1. ordered Hf0.75Zr0.25O2 (space group P1, triclinic), (001) in-plane biaxial strain of +0.75%: r²SCAN electron band mass 2.09 m0
2. TaNbO5 (space group I4mm, tetragonal), at p = 6 GPa: GGA-PBE electron band mass 0.39 m0